Formula	Space group	Method	Mixing energy relative to Pt and Au in the Fm-3m structure [meV atom⁻¹]
PtAu	P4/mmm	PBEsol	79.97